Calculated properties

formula; case; method; remark; result
crystalline SiGe (F-43m) containing 6.25 Al_Si impurities per hundred Si sites (1.5×10²¹ cm⁻³); ordered alloy, neutral dopants in a periodic supercell, undoped r2SCAN lattice parameters, without SOC; TASK on r²SCAN geometries; not checked against measurements; "energy separation of the L valley from the lowest conduction band minimum in the undoped crystal 0.541 eV; change from undoped to doped in the band-edge-referenced energy of the L conduction valley 0.076 eV"
SiGe (F-43m) with In on 3.12% of the Si sites (7.3×10²⁰ cm⁻³); ordered alloy, periodic array of neutral dopants, at the undoped r2SCAN lattice, no spin-orbit coupling; DFT (r2SCAN); not checked against measurements; "energy separation of the L valley from the lowest conduction band minimum in the undoped crystal 0.421 eV; change from undoped to doped in the band-edge-referenced energy of the L conduction valley 0.020 eV"
SiGe (F-43m) with In replacing 3.7% of the Ge atoms (8.7×10²⁰ cm⁻³); ordered alloy, neutral dopants in a periodic supercell, undoped r2SCAN lattice parameters, without SOC; DFT (r2SCAN); not checked against measurements; "energy separation of the L valley from the lowest conduction band minimum in the undoped crystal 0.421 eV; change from undoped to doped in the band-edge-referenced energy of the L conduction valley 0.003 eV"
SiGe (F-43m) with N on 3.12% of the Ge sites (7.3×10²⁰ cm⁻³); ordered alloy, periodic array of neutral dopants, at the undoped r2SCAN lattice, site symmetry 3m, no spin-orbit coupling; TASK on r²SCAN geometries; not checked against measurements; energy separation of the L valley from the lowest conduction band minimum in the undoped crystal 0.541 eV
crystalline SiGe (F-43m) containing 6.25 P_Si impurities per hundred Si sites (1.5×10²¹ cm⁻³); ordered alloy, neutral dopants in a periodic supercell, undoped r2SCAN lattice parameters, without SOC; HSE06 on r²SCAN geometries; not checked against measurements; "energy separation of the L valley from the lowest conduction band minimum in the undoped crystal 0.426 eV; change from undoped to doped in the band-edge-referenced energy of the L conduction valley -0.024 eV"
SiGe (F-43m) with Ga on 1.56% of the Si sites (3.7×10²⁰ cm⁻³); ordered alloy, periodic array of neutral dopants, at the undoped r2SCAN lattice, no spin-orbit coupling; LAK on r²SCAN geometries; not checked against measurements; "energy separation of the L valley from the lowest conduction band minimum in the undoped crystal 0.451 eV; change from undoped to doped in the band-edge-referenced energy of the L conduction valley -0.004 eV"
GaAs (F-43m) with Mg replacing 3.7% of the Ga atoms (8.1×10²⁰ cm⁻³); without spin-orbit coupling, periodic arrangement of neutral dopant atoms, undoped bulk r2SCAN cell dimensions; DFT (r2SCAN); not checked against measurements; "energy separation of the L valley from the lowest conduction band minimum in the undoped crystal 0.410 eV; change from undoped to doped in the band-edge-referenced energy of the L conduction valley 0.009 eV"
SiGe (F-43m) with Sb replacing 1.56% of the Si atoms (3.7×10²⁰ cm⁻³); ordered alloy, neutral dopants in a periodic supercell, undoped r2SCAN lattice parameters, without SOC; HSE06 on r²SCAN geometries; not checked against measurements; "energy separation of the L valley from the lowest conduction band minimum in the undoped crystal 0.427 eV; change from undoped to doped in the band-edge-referenced energy of the L conduction valley 0.000 eV"